formula	symmetry	system	method	result
SbOCl	P4/nmm	-	r²SCAN+D3(BJ)	onset of strong absorption (10 per μm) 3.740 eV; reflectance at 589 nm 20.90 %; refractive index at 589 nm 2.684; extinction coefficient at 589 nm 0.000; refractive index at 193 nm 1.861; extinction coefficient at 193 nm 2.161
Al3InP4	Amm2, orthorhombic	+2% biaxial strain parallel to (100)	PBEsol	longest distance from P to its first shell of neighbours 2.541 Å; strain normal to the (100) plane -1.248 %
TaS2 (tantalum disulfide)	R-3m, rhombohedral	-	M06-SX	computed band gap 0.00 eV
Cu2ZnGeSTe3	Amm2	-	PET-OMat-S (machine-learned potential)	volume 25.6 Å³ per atom